formula & system & functional & remark & principal ⁹¹Zr hyperfine value (smallest in size) [MHz] & principal ⁹¹Zr hyperfine value (middle in size) [MHz] & principal ⁹¹Zr hyperfine value (largest in size) [MHz] \\
\hline
monoclinic ZrO₂ & (La_Zr + Ti_Zr) complex, charge -2, spin 1/2, about C1 symmetry, nucleus: Zr with 7 O at 2.06 to 2.23 Å, 3.27 Å from the atom with the most spin & hybrid DFT (HSE06) & hardly checked against measurements for such a metal; the isotropic part is numerically unsure by about 3 MHz; the isotropic part lacks core polarization & -2.51 & -2.78 & -3.63 \\